First-principles data

| Compound | System | Functional | Remark | O K-edge XANES peak height (absolute cross section, peak 1 of 2) [Mb] | Cross section at the 2nd of 2 maxima in the O K-edge NEXAFS [Mb] |
|---|---|---|---|---|---|
| amorphous form of InGaZnO4 | O atom (neighbours Ga at 1.92 Å (which has 5 O), Zn at 1.92 Å (3 O), Zn at 1.97 Å (4 O); 3.32 Å from the defect) at an O vacancy (charge 0; the missing O was bonded to 1 In, 1 Ga and 2 Zn; nearest metals Ga at 1.8 Å, In at 2.3 Å, Zn at 2.5 Å, Zn at 2.5 Å and Zn at 3.2 Å), convolved with a 1 eV broadening function, energies calibrated on the observed peak of ZnO | r²SCAN with half a core hole | not checked against measurements; a learned potential made the glass | 1.27 | 0.83 |